First-principles data

When an O vacancy near the interface of amorphous Al2O3 on ZnO(11-20) (5.5 Å into the ZnO from interface 1, at a site bonded to 4 Zn) is calculated with DFT (r2SCAN) (remark: one site in one model; shallow levels aren't counted), the thermodynamically stable charge state for EF at the ZnO valence band maximum is 2 e and the stable defect charge state at EF = EC of ZnO is 0.00 e.